Simulation summary

Q: What does rev-vdW-DF2 give for the SiH₃SiH₂ adsorbate on Rh(111) precovered with acetylacetonate (acac) at an areal density of 1.9 nm⁻² (1.57 nm² cell, acac: acetylacetonate) (remark: this method missed its lab check on clean surfaces; a bond is so stretched that an adsorbate may be little more than its pieces; an adsorbed state may be short-lived)?
A: The formation energy (against SiH4(g) and H2(g)) is -3.86 eV.

Task: estimate the DFT (r2SCAN) result for Mn on Ga's site next to interstitial H in wurtzite GaN [P63mc] (charge 0, C3v symmetry, local vibrational mode: the highest of 3, mainly a stretch of N-H).
Answer: anharmonic fundamental wavenumber (along this mode alone) 3241 cm-1, anharmonic first-overtone wavenumber 6333 cm-1, anharmonic fundamental wavenumber (with D in place of H) 2389 cm-1, anharmonic H/D wavenumber ratio 1.357 and anharmonic change of the wavenumber (from the harmonic one) -4.6 %

Q: What does DFT (r2SCAN) give for a Ga atom (bonded to 4 O; 3.78 Å from the defect) at an O vacancy (charge 0; the missing O was bonded to 1 In, 1 Ga and 2 Zn; nearest metals Ga at 1.5 Å, In at 1.9 Å, Zn at 2.2 Å, Zn at 2.5 Å and In at 3.5 Å) in non-crystalline InGaZnO₄ formed by cooling at 270 kelvin per picosecond (remark: such values missed their lab check; a learned potential made the glass; the sign means little, as η is near 1)?
A: The quadrupole coupling C_Q of ⁷¹Ga is -15.4 MHz and the field-gradient asymmetry η is 0.90.

Q: What does DFT (r2SCAN) give for migration of the nickel vacancy in intermetallic NiAl [Pm-3m, cubic] (self-diffusion, element-rich limits from the pure elements or the onset of spontaneous vacancy formation, other compounds neglected) (remark: this method missed its lab check; an upper bound; diffusion in real samples may be far faster)?
A: The activation energy of diffusion with equilibrium vacancies (Ni-rich) is 3.88 eV and the activation energy of diffusion with equilibrium vacancies (Al-rich) is 2.82 eV.

Q: What does rev-vdW-DF2//r²SCAN+rVV10 give for the reaction Ru(tmm)(CO)3 → Ru(tmm)(CO)2* + CO (Ru(tmm)(CO)3 = tricarbonyl(trimethylenemethane)ruthenium) at a full inhibitor layer of bis(dimethylamino)dimethylsilane (bound by SiMe2(NMe2)2 + H* → SiC4H12N* + C2H7N; 2.3 per nm²) on hydroxylated (-111) surface of monoclinic ZrO₂, with 4.5 bridging OH groups per nm² (supercell area of 1.33 nm²) (remark: not checked against measurements; from a constrained structure, not a true saddle; the reference layer relaxed to a lower form)?
A: The transition-state energy (relative to the separated reactants) is 5.63 eV, the activation barrier (from the adsorbed state) is 5.95 eV and the shift of the transition-state energy by the inhibitor (inhibited less uninhibited surface, each at its best site) is 4.70 eV.

Task: estimate the r²SCAN+rVV10 result for the ligand transfer F* + Si(CH3)4 → CH3* + SiF(CH3)3, which hands CH3 to a top Al atom (originally bonded to 3 O and 3 F) on fluorinated α-Al2O3(0001), with 15.3 F per nm² (1.37 nm² cell) (remark: not checked against measurements; a surface atom is also pulled from its site).
Answer: reaction energy (from the separated reactants to the adsorbed products, before desorption) 1.84 eV

Q: What does scalar-relativistic LDA give for the isolated neutral Ge–Hf diatomic system (lowest-lying state found, central collision (b = 0), energy in the centre-of-mass frame) (remark: not checked against measurements)?
A: The distance of closest approach (at 300 eV) is 0.883 Å, the distance of closest approach (at 1000 eV) is 0.660 Å and the distance of closest approach (at 3000 eV) is 0.4849 Å.

Task: estimate the transition-state theory on HSE06-D3(BJ)//r²SCAN+rVV10 result for the reaction Al (adatom) + Si (top layer) → Al (top layer) + Si (adatom) (an adatom's exchange into the top layer) on clean strained Si(001)-(2×1), ε_∥ = +3.0% (surface supercell of 2.51 nm²) (remark: not checked against measurements; a bare dimer is flat rather than buckled in some state; its electronic state is in doubt; on this stretched face a flat dimer may be lower).
Answer: log10 of the rate constant of crossing the barrier in s⁻¹ (400 °C) 6.9, log10 of the rate constant of crossing the barrier in s⁻¹ (600 °C) 8.3, log10 of the rate constant of crossing the barrier in s⁻¹ (800 °C) 9.2 and log10 of the rate constant of crossing the barrier in s⁻¹ (1000 °C) 9.8

Q: What does ωB97M(2)//PBE0-D3(BJ) give for the gas-phase reaction SnBr4 + NH3 → SnBr3(NH2) + HBr (remark: not checked against measurements; the saddle lies below the separated products; the barrier from the reactants' complex may be much higher)?
A: The activation enthalpy at 298 K (one step, from separated reactants) is 74.1 kJ/mol.

Task: estimate the HSE06-D3(BJ)//r²SCAN+rVV10 with a CCSD(T) cluster correction result for the etch step (*O)3SiF + PF3(g) → (*O)2SiF2 + *OPF2 (PF3 breaking the Si-O back bond) on (101) surface of α-cristobalite SiO₂ with a single-silanol density of 4.9 nm⁻² (in-plane cell area of 1.63 nm²) (remark: not checked against measurements).
Answer: adsorption energy before reaction (negative if bound) -0.29 eV and reaction energy (from the separated reactants to the product) 0.53 eV

Q: What does DFT (r2SCAN) give for heavily doped InP (F-43m) with 1.56% substitution of P by Te ([Te] = 3.1×10²⁰ cm⁻³) (periodic impurity array (q = 0), undoped r2SCAN+rVV10 latt. params., w/o SOC) (remark: not checked against measurements)?
A: The Fermi level above the conduction band edge (undoped host with as many electrons in rigid bands) is 0.819 eV and the density of states at the Fermi level (undoped host with as many electrons in rigid bands) is 2.4e+21 per eV per cm³.

Task: estimate the PBEsol on rescaled r²SCAN geometries result for a free-standing 0.65 nm diameter [110] nanowire of TaP [I41md] (10 atoms per repeat, as Ta5P5) (remark: not checked against measurements; partly reconstructed from the ideal cut).
Answer: excess energy over the bulk crystal (0 K) 1.119 eV/atom and excess energy per nominal surface area (0 K) 1.88 J/m²

Task: estimate the r²SCAN+rVV10 result for cadmium-doped tetragonal HfO₂ (space group P42/nmc) with Cd on 9.38% of its cation sites and compensating vacancies on 4.69% of its O sites (fully relaxed, single Hf₂₉Cd₃O₆₁ SQS) (remark: not checked against measurements; the tetragonal cell is distorted, and is tetragonal only on average).
Answer: Hill bulk modulus 212 GPa and Hill shear modulus 57 GPa

Task: estimate the r²SCAN + a Boltzmann size-effect model result for CsCl-type PdIn ((110) surface orientation, [001] transport direction, no grain boundaries, purely diffuse surface scattering) (remark: not checked against measurements; its bulk resistivity comes from a calculation that missed its lab check).
Answer: square-wire resistivity at 295 K (5 nm wide) 28.9 μΩ cm, square-wire resistivity at 295 K (10 nm wide) 19.8 μΩ cm and square-wire resistivity at 295 K (20 nm wide) 14.9 μΩ cm

Q: What does harmonic transition-state theory on r²SCAN+rVV10//rev-vdW-DF2 give for *AlH(CH₃) → *Al(CH₃) + *H on the Al/Rh-terminated RhAl(110) facet (remark: the same calculation in rev-vdW-DF2 missed its lab check on barriers)?
A: The log10 of the backward rate constant in s⁻¹ (300 °C, per site at unit coverages) is 12.4.

Q: What does harmonic transition-state theory on rev-vdW-DF2 give for O₂ dissociation (O₂* → 2 O*) on Ru(0001) with 1.3 preadsorbed Cp ligands per nm² (A = 1.59 nm²) (remark: this method missed its lab check on clean surfaces' barriers; an adsorbed state may be short-lived; it may split as it lands)?
A: The log10 of the forward rate constant in s⁻¹ (200 °C) is 13.0, the log10 of the forward rate constant in s⁻¹ (300 °C) is 13.1 and the log10 of the forward rate constant in s⁻¹ (400 °C) is 13.1.

Task: estimate the detailed balance with unit sticking on rev-vdW-DF2 result for MoI₄ on the Mo/Si-terminated (110) surface of tetragonal MoSi₂ (remark: this method missed its lab check on binding energies).
Answer: log10 of the desorption rate constant in s⁻¹ (200 °C) -44.9, log10 of the desorption rate constant in s⁻¹ (300 °C) -33.8 and log10 of the desorption rate constant in s⁻¹ (400 °C) -26.0

Q: What does DD-r²SCAN give for the hydrogen–nitrogen complex (Hᵢ–N_O) in monoclinic HfO₂ (3-fold Hf-coordinated O site, mean distance 2.08 Å, total magnetic moment 0 μB for q = +2 and 1 μB for q = +1) (remark: a lower electronic state was found; one charge is never the lowest (negative U); one vibration describes it poorly; such values missed their lab check)?
A: The Huang Rhys factor (charge +2, from the geometry of charge +1) is 39, the effective phonon energy (charge +2, along the +2/+1 configuration coordinate) is 78 meV, the Huang Rhys factor (charge +1, from the geometry of charge +2) is 110 and the effective phonon energy (charge +1, along the +2/+1 configuration coordinate) is 33 meV.

Q: What does harmonic transition-state theory on RPBE//rev-vdW-DF2 give for the reaction Si3H8* → SiH3SiH2SiH2* + H* on Si-terminated TiSi(210) (axes b < c < a) (remark: an adsorbate has partly split; it probably has a faster way to split)?
A: The log10 of the forward rate constant in s⁻¹ (200 °C) is 10.5, the log10 of the forward rate constant in s⁻¹ (300 °C) is 10.8, the log10 of the forward rate constant in s⁻¹ (400 °C) is 11.1 and the log10 of the backward rate constant in s⁻¹ (300 °C, per site at unit coverages) is 9.0.

Task: estimate the DFT (LDA) result for wz-AlN:Ga,La with 8.33% Ga and 8.33% La as percentages of all cation sites (zero stress, one Al₄₀Ga₄La₄N₄₈ special quasirandom structure (SQS), single-domain) (remark: the same calculation in r2SCAN+rVV10 missed its lab check).
Answer: piezoelectric constant d33 7.2 pm/V, piezoelectric constant d31 -3.1 pm/V, piezoelectric constant d15 -6.2 pm/V and piezoelectric constant d33,f of a clamped film (along c) 5.10 pm/V

Q: What does r²SCAN+rVV10 give for substitutional CO at the Se site in a freestanding InSe monolayer (remark: the same atoms are lower as another defect; not checked against measurements)?
A: The formation energy when neutral (from graphite, O2 gas and solid Se) is 1.87 eV.

Q: What does ωB97X-D3(BJ) give for the gas-phase reaction MoOF4 + C6H5OH → MoO(OC6H5)F3 + HF (second reactant: a molecular model of a phenolic hydroxyl; surface modeled: an oxidised carbon mask, or a resist)?
A: The reaction entropy at 298 K and 1 bar is -14.3 J/(mol K) and the zero-point contribution to the reaction enthalpy is -7.8 kJ/mol.

Task: estimate the hybrid DFT (HSE06) result for monoclinic (P21/c) HfO2 with Gd on 6.25% of the cation sites and Nb on 6.25% of the cation sites (stress-free, one quasi-random Hf28Gd2Nb2O64 cell) (remark: not checked against measurements).
Answer: shortest edge of the pseudocubic cell 5.141 Å, middle edge of the pseudocubic cell 5.188 Å and longest edge of the pseudocubic cell 5.320 Å

Task: estimate the r²SCAN+rVV10 result for a Cl atom (bonded to Si and Co of the surface; one of 2 alike) of reacted Cl2 (split into 2 × Cl (on Co and Si)) on bare CoSi2(111), ending in a Si-Co-Si trilayer (coverage 0.91 per nm²) (remark: other products may be lower).
Answer: bond length Cl-Si (to the surface) 2.17 Å, bond length Cl-Co (to the surface) 2.39 Å and height above the adsorbate-free surface's top heavy atom 1.7 Å